Simulation summary

Q: What does DFT-PBEsol give for silver at the Σ13 (31-40)[0001] symmetric tilt boundary of hexagonal close-packed Ru (Γ = 1/0.83 atoms/nm²) (remark: the same calculation in r2SCAN missed its lab check)?
A: The segregation energy at the preferred site with respect to the substitutional position in bulk Ru (negative = exothermic) is -1.13 eV.